DFT results

formula	symmetry	theory	remark	alloy formation enthalpy from the P4/mmm parent compounds LaOs2Ga2C and LaOs2Cu2C [meV atom⁻¹]
La2Os4GaCu3C2	I4mm	r2SCAN+SOC	doubtful: it includes the strain energy of another functional's geometry	-32.72